Computed values

## tantalum heminitride (Ta2N) [P-3m1], silicon atoms randomly occupying tantalum lattice sites, concentration 9% on the tantalum sublattice, 6.1 per 100 sites overall
LDA on PBEsol geometries results
remark: many defects may have changed form on relaxing; a cell changed shape, which a film might not allow
g(E_F), electronic density of states per atom at the Fermi level: 0.41 states/(eV atom)

## gaseous isopropoxodimethylgallium (GaMe2(OiPr)), C atom (bonded to H, O and 2 C), isolated gas-phase molecule
r2SCAN ΔSCF on r2SCAN+rVV10 geometries results
remark: its lab check passed, but lacked some of these elements
C 1s XPS binding energy on the vacuum scale with single-line experimental calibration: 291.61 eV
C 1s chemical shift referenced to the carbon atom bonded to 4 H in the free CH4 molecule: 0.77 eV
C 1s initial-state shift vs. C bound to 4 H in CH4(g): 1.74 eV
final-state effect on the C 1s core-electron binding energy shift from C bonded to 4 H in gaseous CH4: -0.97 eV

## CH2C(CH)OH on Ru(10-11)
rev-vdW-DF2 results
remark: this method missed its lab check
ΔE_f (vs. CH4(g), H2O(g), H2(g)): 2.11 eV

## decomposition of surface-bound CH3CCC(CH3)O to CH3C(O)CCCH2* and H* on Ru/Si-terminated CsCl-type RuSi (110)
optB88-vdW//rev-vdW-DF2 results
remark: not checked against measurements
reaction energy at infinite separation of the adsorbed species: 0.54 eV

## formation of [In(C6H4NO2)(H2O)4]²⁺ and 2 H2O from [In(H2O)6]³⁺ and C6H4NO2⁻ in aqueous solution, ligand, in any protonation state: picolinate
DLPNO-CCSD(T)/CBS//B3LYP-D4 plus ωB97M-V/SMD solvation with no outer waters results
remark: the same calculation in ωB97M-V/SMD missed its lab check; the method's mean absolute error on like measurements is 9.5 log units
log10 K_assoc at T = 25 °C: 18.6

## bare α-Al2O3(0001), Cl atom (bonded to Zr, and to Al of the surface; Cl-Zr 2.58 Å, Cl-surface Al 2.29 Å) of intact adsorbed ZrCl4, coverage 0.73 per nm²
r2SCAN on r2SCAN+rVV10 geometries results
net Bader charge of the chlorine atom in the ground state: -0.73 e
Bader charge on core-ionised Cl, counting the hole's positive charge: 0.02 e
adsorbate Bader electron gain in the core-hole state (overstates charge transfer): 0.20

## freestanding ZrO2 membrane with (110) faces and 8 cation layers, derived from the monoclinic P21/c polymorph, with 1 × (2 N in place of 3 O) per side per cell, in-plane cell area 39 Å²
r2SCAN+rVV10 results
remark: not checked against measurements; the k-mesh can miss a band edge
average ionization potential of the two surfaces: 5.12 eV
EA (average of both surfaces): 1.88 eV
computed band-gap energy (counting any surface states): 3.25 eV

## gas-phase dissociative electron attachment e⁻ + Ga(OEt) → Ga⁻ + OEt
CCSD(T)//ωB97X-D3(BJ) results
remark: not checked against measurements; an atom's spin-orbit lowering may be too small; a structure keeps a stray imaginary mode
thermochemical reaction threshold ΔE(0 K): 3.88 eV

## silanol-terminated alpha-cristobalite SiO2 (101) surface, 4.9 OH nm⁻², all single silanols, etch step (*CH2)(*O)2SiF + HF(g) + H2O(g) → (*O)2SiF2 + *CH3 + H2O(g) (HF breaking the Si-C back bond, with H2O as the proton's relay; CH2 in place of one of the site's O neighbours), lateral cell area of 1.63 nm²
HSE06-D3(BJ)//r2SCAN+rVV10 results
remark: not checked against measurements
co-adsorption energy of both molecules before reaction (negative if bound): -1.25 eV
reaction energy at infinite separation of both reactants and products: -0.36 eV
E_rxn at the best site found, isolated reactants to isolated products: -0.44 eV
reaction energy before product desorption, relative to the separated reactants: -0.89 eV
desorption energy of the product molecule: 0.53 eV

## Al vacancy on Al/Y-terminated D019 Al3Y(10-10), bulk-terminated, minimum-surface-energy termination
PBEsol results
remark: not checked against measurements
effective formation energy at 300 °C relative to the stoichiometric bulk crystal: 1.10 eV

## CH2NH* dissociation to CHNH* + H* on Si-terminated PtSi(011) (cell axes ordered b < a < c)
r2SCAN+rVV10//rev-vdW-DF2 results
remark: not checked against measurements
reaction energy at infinite separation of the adsorbed species: 0.33 eV

## excess chlorine atom in a-Ta4N5, in one cell, at the most stable site, with nearby atoms Ta 2.52, Ta 2.54, N 2.65, N 2.65, N 2.73, Ta 2.73, Ta 2.96, Ta 3.17, Ta 3.20 Å away, without zero-point energy
r2SCAN results
remark: not checked against measurements; the glass itself settled at a site, which makes this unsure; a most stable site has a host atom moved to another place, and a lower one may have been missed; a learned potential made the glass
incorporation energy per atom at the most stable site (Cl2 gas reference): -0.78 eV